Task: estimate the r²SCAN+rVV10 result for Ba4ZnBi4 [P42/nmc].
Answer: nearest neighbours (Zn–Bi) 2.79 Å and nearest neighbours (Ba–Zn) 3.40 Å

Task: estimate the DFT-r2SCAN result for Pd6NiFe [P4/mmm, no. 123].
Answer: plasma frequency 5.59 eV, rms Fermi velocity 4.52 ×10⁵ m/s, resistivity times mean free path 10.0 ×10⁻¹⁶ Ω m², lowest plasma frequency 5.48 eV, highest plasma frequency 5.65 eV and resistivity times mean free path along best axis 9.77 ×10⁻¹⁶ Ω m²

Task: estimate the DFT-r2SCAN result for ReP2O7 [P21, no. 4].
Answer: magnetic moment 0.0 μB/atom

Q: What does r²SCAN shifted to the HSE06 gap give for RbBaCO3F [P-6m2, no. 187]?
A: The onset of direct absorption at 1 per μm is 6.86 eV, the calculated onset above band gap is 1.15 eV, the onset of direct absorption at 10 per μm is 8.38 eV, the direct absorption at 589 nm is 0.00 per μm and the efficiency of an ideal solar cell 0.5 μm thick by direct absorption is 0.0 %.